DFT results

| Crystal | Space group | System | Theory | Remark | Result |
|---|---|---|---|---|---|
| Hf2SiGeO8 | Cmmm | - | r2SCAN | - | density 7.736 g/cm³; mean distance to the nearest neighbour 1.867 Å; lattice constant a 6.399 Å; lattice constant b 6.552 Å; lattice constant c 5.997 Å; mean distance from the Si site to its 6 nearest neighbours 1.832 Å |
| ZrCuAl | Imma, #74 | +3% uniaxial strain along [010] | EAM (force field) | - | energy relative to the unstrained cell 3.513 meV/atom; uniaxial stress, positive in tension 2.256 GPa |
| PbSn₂HgS₄ | P2/m, #10 | - | PBEsol | - | density of states within about 0.2 eV of the Fermi level 0.216 states/eV per atom |
| BeMg₃S₂Te₂ | R3m, #160 | - | r2SCAN | - | lowest optical phonon at the zone centre (negative if imaginary) 34.10 cm⁻¹; mean electronic relative permittivity 4.849; long-wavelength refractive index (mean over directions) 2.202 |
| Pt₅AlGe | P4/mmm, #123 | - | r2SCAN | - | calculated band gap 0.0 eV |
| KFeTa₂O₆ | Fm3̄m, #225 | - | PBEsol | not the ground state; doubtful | density of states within about 0.2 eV of the Fermi level 0.852 states/eV per atom |
| PuIn₂ | Fd3̄m, #227 | - | r2SCAN | - | formation energy -0.4 eV per atom |
| RhCo₆ | C2/m, #12 | - | r²SCAN-L | - | calculated band gap 0.0 eV |
| K2NaZnF6 | I4/m | - | HSE06 | without LO-TO splitting | highest zone-center phonon 487 cm⁻¹ |
| Pd₂AgCu₃ | Fddd, #70 | - | EAM (force field) | - | elastic Debye temperature 254.2 K |
| C₆H₃F₃ | C2/c, #15 | - | HSE06+D3(BJ) | - | calculated band gap 5.7 eV |
| Mg₂ScZn | I4/mmm, #139 | - | PET-OMat-S (machine-learned potential) | - | shear modulus (Hill average) 30.77 GPa; Young's modulus (Hill average) 76.32 GPa; elastic constant C11 92.33 GPa; elastic constant C12 16.64 GPa; elastic constant C13 39.96 GPa; elastic constant C33 63.20 GPa |
| CuV2O6 | P-1 | - | r2SCAN | doubtful | hole mass (harmonic mean over directions) 4.198 m_e |
| Sr₂CdO₂I₂ | C2/m, #12 | - | MACE-MPA-0 (machine-learned potential) | - | formation energy -2.0 eV per atom |
| LuSiO | R-3m | - | r2SCAN | - | volume 16 Å³ per atom |
| LiLuNiPb | F4̄3m, #216 | +1.5% biaxial strain in the (001) plane | r2SCAN | - | hole mass (harmonic mean over directions) 0.210 m_e; energy relative to the unstrained cell 3.642 meV/atom; mean in-plane stress, positive in tension 2.202 GPa |